DFT results

We ran GGA-PBEsol on RuSi2 in Fm-3m and found that its V/N is 14.9 Å^3/atom. We ran PET-MAD-S 1.6 (machine-learned potential) on tetragonal lanthanum scandium aluminum oxide (La2ScAlO6) in P4/mmm and found that its V/N is 12.0 Å^3/atom. We ran DFT-LDA on monoclinic zinc tetraphosphide in P21/c and found that its V/N is 17.5 Å^3/atom. We ran MACE-MPA-0 (machine-learned potential) on Sn2GeSe3 in P-3m1 and found that its V/N is 25.9 Å^3/atom.